First-principles data

monoclinic Li7ZnB3N6 (C2, no. 5) by r2SCAN+rVV10 -> net spin moment 0.00 μB/atom
tetragonal LuTeF7 (P4212, no. 90) by G0W0 with spin-orbit coupling -> calculated bandgap 8.49 eV
triclinic TiGeSe3 (P-1, no. 2) by r2SCAN+rVV10 -> E_form -0.81 eV/atom
MgBe2H6 (C2) by r2SCAN -> mass per unit volume 0.95 g/cm³, formation energy with respect to competing phases 24 meV/atom, crystal binding energy relative to isolated atoms 2.72 eV/atom